[DFT-PBEsol] H/Si(111) (H-capped everywhere but the reacting site), band of the Si-H stretch of SiH bonded to three Si (one mode per cell) at the reacting site after the step GeH4(g) → GeH3* + H* (at two neighbouring top atoms (bare Si and bare Si)), 1.2 nm² per periodic cell (remark: the product may have lower forms): ω_harm = 2087 cm⁻¹